At the PBEsol level, the Ba₂ZrO₄ member of the Ruddlesden-Popper homologous series ((001) film at +2% biaxial strain, space group P42/ncm) (remark: not checked against measurements) shows an ω_min of the optical phonons at Γ (28-atom cell, nonanalytic term excluded) of 51 cm⁻¹ and a Gamma-point frequency of the top optical branch (28-atom cell, nonanalytic term omitted) of 709 cm⁻¹. At the a collision-limit estimate on r2SCAN-D4//PBE0-D3(BJ) with Lindemann falloff level, the gas-phase reaction CH3C(CH3)C(CH3)CH3 → CH3C(CH3)CCH3 + CH3 (remark: not checked against measurements) shows an upper-limit log10 k (k in s⁻¹) at 300 °C with 100 Pa of N₂ as bath gas of -13.8.